Simulation summary

Calculations on a Zn atom (bonded to 4 O; 3.89 Å from the defect) at an O vacancy (charge +2; the missing O was bonded to 2 In and 1 Zn; nearest metals Zn at 2.3 Å, In at 2.3 Å, In at 2.8 Å, In at 3.1 Å and In at 3.2 Å) in amorphous oxide with a metal composition of In:Ga:Zn = 2:1:3 with r2SCAN meta-GGA (remark: such values missed their lab check; a learned potential made the glass) yield a quadrupole coupling C_Q of ⁶⁷Zn of 9.6 MHz and a field-gradient asymmetry η of 0.57.
With ωB97M-V/SMD//B3LYP-D4, we obtain for the first transition state of Ge-O bond breaking in the wet etching of GeO2 by aqueous HF2⁻ (cluster model Ge(OGeH3)2(OH)-OGeH3) (3 further explicit waters, etchant at 1 mol/L, associative path; at this point: Ge-F forms) a Ge-O Wiberg bond order (bond to the leaving group) of 0.79, an intrinsic atomic orbital charge on the central Ge of 1.72 e, an intrinsic atomic orbital charge on the leaving O of -0.93 e and a Ge-F Wiberg bond order (forming bond) of 0.13.
Calculations on the aqueous cleavage of the Si-O bond of Si-OH at a bridgehead of the cage Si(OSiH2O)3SiH (a cluster model of SiO2) by acid hydrolysis with H3O⁺ (3 additional explicit water molecules, 1 M etchant, associative mechanism) with ωB97M-V/SMD//B3LYP-D4 (remark: this method missed its lab check; in ωB97M-V/SMD it lies below a neighboring minimum, so is no barrier from that side; probably too high, as the hydronium must stay beside the bond) yield a Gibbs energy of the first transition state relative to the separated reactants (Si-O forms and H transfer, 25 °C) of 79.1 kJ/mol and a Gibbs energy of the second transition state relative to the separated reactants (Si-O breaks and H transfer, 25 °C) of 81.0 kJ/mol.
Calculations on the Si–Si complex (SiN–SiN) in beta-silicon nitride (charge +1, spin 1/2, on the N site with 3 Si at a mean 1.73 Å and the N site with 3 Si at a mean 1.73 Å, about C3 symmetry, nucleus: N with 3 Si at 1.71 to 1.72 Å, 3.14 Å from the atom with the most spin, mean of 3 alike) with HSE06 hybrid DFT (remark: this charge is never the stable one) yield an isotropic ¹⁴N hyperfine coupling a of -0.88 MHz, an axial ¹⁴N hyperfine coupling b (A∥ = a + 2b) of 0.22 MHz, a quadrupole coupling eQVzz/h of ¹⁴N of -1.87 MHz, a field-gradient asymmetry η of 0.28 and a net spin on the atom (in its Voronoi cell) of 0.000 electrons.
Calculations on Co at the Σ9 (221)[1-10] symmetric tilt grain boundary in fcc Rh (substitutional (Rh replaced), solute loading 1.15 atoms per nm²) with PBEsol + Landauer transport (remark: the same calculation in r2SCAN missed its lab check on pure metals' clean boundaries; what a magnetic solute adds depends strongly on the functional; may not be converged) yield a specific resistance of one spin channel alone (spin up) of 0.807 fΩ m² and a specific resistance of one spin channel alone (spin down) of 0.828 fΩ m².
With PBEsol ΔSCF on r2SCAN+rVV10 geometries, we obtain for a C atom (bonded to 3 H and C; one of 6 alike) of intact adsorbed Al(iPr)3 on α-cristobalite SiO2(101) with 4.9 Q³ silanols/nm² (coverage 0.61 × 10¹⁴ cm⁻²) (remark: not checked against measurements) a core-level C 1s binding-energy shift (relative to C bonded to 3 H and C in gaseous Al(iPr)3, a mean over 6 such atoms) of -1.08 eV.
With HSE06 + transition-state theory with a kT/h prefactor, we obtain for near-interface V_O for SiO2 on the polar c-plane faces of 4H-SiC (3.1 Å into the amorphous SiO2 from interface 1, the Si face, (0001), of 4H-SiC against SiO2, total charge 0, reaction: Si-Si + NH3 → Si-NH2 + H-Si) (remark: one path at one site in one model; the bonds that change differ from those named; an end point may not be fully relaxed; the reactants have a lower arrangement; not checked against measurements) a log10 of the zero-point-corrected forward rate per second (at 125 °C) of -0.4 and a log10 of the zero-point-corrected forward rate per second (at 400 °C) of 5.3.
Calculations on the gas-phase abstraction Sc(Me-amd)Cp2 + H → Sc(CH3NC(CH3)NCH2)Cp2 + H2 (Me-amd: N,N'-dimethylacetamidinate) with transition-state theory with Eckart tunneling on PBE0-D3(BJ)//ωB97X-D3(BJ) (remark: not checked against measurements) yield a log10 of the rate constant in cm³ molecule⁻¹ s⁻¹ (100 °C, high-pressure limit) of -11.0, a log10 of the rate constant in cm³ molecule⁻¹ s⁻¹ (200 °C, high-pressure limit) of -11.0, a log10 of the rate constant in cm³ molecule⁻¹ s⁻¹ (300 °C, high-pressure limit) of -11.0 and a log10 of the rate constant in cm³ molecule⁻¹ s⁻¹ (400 °C, high-pressure limit) of -11.0.
Calculations on Cl on the Ni site at the CSL interface between Si-terminated NiSi2(111) and Si-terminated 3C-SiC(111) (1 solute per 1.13 nm², 9:13 surface unit cell match, twist angle 13.9°, SiC strain 2.9% and 2.9%) with RPBE (remark: the same calculation in r2SCAN missed its lab check; an idealized interface, with no sites tried inside the SiC; the conductor would break within itself first; includes a transfer of charge that parted faces wouldn't have) yield a Rice-Wang change in the work of separation per solute atom (negative if embrittling) (solute on the SiC fracture surface) of -3.61 eV.
Calculations on an O atom (neighbours In at 2.05 Å (which has 4 O), Zn at 2.08 Å (5 O), In at 2.20 Å (6 O), In at 2.26 Å (6 O); 1.77 Å from the defect) at an O vacancy (charge +2; the missing O was bonded to 4 In; nearest metals In at 2.0 Å, In at 2.2 Å, In at 2.3 Å, In at 2.3 Å and Ga at 3.4 Å) in amorphous oxide with a metal composition of In:Ga:Zn = 10:1:1 with r2SCAN with a full core hole (remark: such values missed their lab check; a learned potential made the glass) yield a shift of the onset of the O K-edge absorption (relative to the same atom without the defect) of -0.33 eV and a shift of the centroid of the O K-edge absorption (relative to the same atom without the defect) of -0.24 eV.
With r2SCAN with half a core hole, we obtain for an O atom (neighbours Ga at 2.00 Å (which has 4 O), In at 2.15 Å (5 O), In at 2.24 Å (6 O), In at 2.39 Å (6 O); 2.19 Å from the defect) at an O vacancy (charge +2; the missing O was bonded to 1 In and 3 Ga; nearest metals Ga at 2.2 Å, Ga at 2.3 Å, Ga at 2.3 Å, In at 2.7 Å and Ga at 3.0 Å) in In-Ga-O in the amorphous phase (In:Ga at. ratio 1:1) (remark: such values missed their lab check; a learned potential made the glass) a shift of the onset of the O K-edge absorption (relative to the same atom without the defect) of 0.24 eV and a shift of the centroid of the O K-edge absorption (relative to the same atom without the defect) of -0.01 eV.
Calculations on an O atom (bonded to 2 Ga and 1 Zn; 3.40 Å from the defect) at interstitial H (charge +1; as a hydroxyl; nearest metals Zn at 2.4 Å, In at 2.5 Å, Zn at 2.6 Å, Ga at 2.8 Å and Zn at 3.5 Å) in amorphous In-Ga-Zn oxide (In:Ga:Zn = 1:3:2) with LAK on r2SCAN geometries (remark: such values missed their lab check; a learned potential made the glass) yield a quadrupole coupling C_Q of ¹⁷O of 4.79 MHz.
With optB88-vdW//rev-vdW-DF2, we obtain for the reaction Si2H6* + Cl* → SiH3SiH2* + HCl* on Ni-terminated δ-Ni2Si(100) (axes b < a < c) precovered with 5.7 Cl per nm² (1.05 nm² cell) (remark: the same calculation in rev-vdW-DF2 missed its lab check on clean surfaces' barriers) an energy of the transition state less that on the clean surface, both relative to the gas of 1.79 eV.
Calculations on Si2Cl6* → 2 SiCl3* on Br-precovered, Si-terminated NbSi2(10-12) (5.2 Br nm⁻²) (1.53 nm² surface supercell) with RPBE//rev-vdW-DF2 (remark: the barrier may be too low, as DFT didn't follow the whole path) yield an energy of the transition state relative to the gas-phase reactant of 2.42 eV.
Calculations on one Ar atom in Sc2O3 in non-crystalline form (energetically preferred site in one glass model, centered 2.06 Å from the nearest atom of the unperturbed network, closest approach Ar–O at 2.53 Å) with r2SCAN+rVV10 (remark: not checked against measurements; a learned potential made the glass; bonds of the glass change) yield a solution energy (from the free gas, negative if bound) of 2.30 eV and a zero-point correction to the solution energy of 0.04 eV.
With HSE06 (relaxed in HSE06) + transition-state theory with r2SCAN prefactors, we obtain for interstitial H in amorphous In-Sn oxide (In:Sn = 9:1) (153-atom sample no. 4) (remark: a learned potential made the glass; the activation energy is too high, to judge by measurements on In-Ga-Zn oxides) an activation energy of the defect's diffusivity (charge +1, 100 to 400 °C) of 0.97 eV and a log10 of the diffusivity's Arrhenius prefactor in cm²/s (charge +1, 100 to 400 °C) of -2.4.